Calculated properties

Formula; Symmetry; System; Theory; Remark; Result
a bilayer of SnSSe (Se-Sn-S from the bottom) on PtSe2 in AbC CaB stacking; -; sites lettered from the bottom, anions in capitals, strained to a common lattice; DFT-LDA; not checked against measurements; "energy relative to AbC AbC stacking 109.62 meV per unit cell; interlayer spacing between the facing atomic planes 3.641 Å; electrostatic potential step (vacuum above minus below) -226.6 mV"
amorphous oxide of Ga and Zn in the atomic ratio 1:1; -; "O atom (bonded to 2 Ga and 1 Zn; 3.10 Å from the defect) at interstitial H (charge +1; as a hydroxyl; nearest metals Zn at 2.5 Å, Ga at 2.5 Å, Zn at 2.5 Å, Zn at 2.6 Å and Ga at 2.8 Å)"; LAK on r2SCAN geometries; "such values missed their lab check; a learned potential made the glass; includes a lasting rearrangement of the glass; the sign means little, as η is near 1"; quadrupole coupling C_Q of ¹⁷O -4.29 MHz
CH3O adsorbed on Mo(321) precovered with 2.4 (Cp) per nm²; -; 1.67 nm² cell; r2SCAN+rVV10//rev-vdW-DF2; "the same calculation in rev-vdW-DF2 missed its lab check on clean surfaces; the layer has a lower arrangement that the search missed"; formation energy (against CH4(g), H2O(g) and H2(g)) -0.51 eV
α-cristobalite SiO2(101) with 4.9 single silanols per nm²; -; band of the O-H stretch of hydrogen-bonded OH bonded to Si (2 modes per cell) at the reacting site before the step O-Hf(C5H5)(OH)2* + H2O → O-Hf(OH)3* + CpH (earlier: HfCp(NMe2)3 binds at O-H and loses NMe2 as HNMe2, then H2O replaces the grafted group's NMe2 with OH, releasing HNMe2 (twice)), 1.6 nm² cell; rev-vdW-DF2; -; mean length of the stretching bonds 0.994 Å
Ti₅Si₃ (titanium silicide); P6₃/mcm; Cr impurity, chemical potentials bounded by the elemental phases or spontaneous vacancy formation, competing compounds not considered; DFT (r2SCAN); "not checked against measurements; this route is in doubt"; "equilibrium activation energy of diffusion as an interstitial, from its most stable site (Ti-rich) 2.20 eV; equilibrium activation energy of diffusion as an interstitial, from its most stable site (Si-rich) 3.50 eV"
In_Mo defect 4.6 Å beneath the Si-terminated hexagonal MoSi₂(10-11) surface; -; -; RPBE on rescaled rev-vdW-DF2 geometries; the same calculation in rev-vdW-DF2 missed its lab check on pure metals; substitution energy (In taken from gaseous InH3 minus 3/2 H2, Mo returned to solid Mo) 2.96 eV
GaAs; F-43m; ordered alloy with Bi on 1 of 8 As sites, neutral Ga8As7Bi cell of symmetry F-43m; DFT (r2SCAN); -; mean lattice constant a (of the host's cell) 5.756 Å
gaseous Cu(nacnac)(CNMe); -; name: (N,N'-dimethyl-2,4-pentanediiminato)(methyl isocyanide)copper; PBE0-D3(BJ)//ωB97X-D3(BJ); "not checked against measurements; the ion is at best metastable"; anion vertical detachment energy 0.62 eV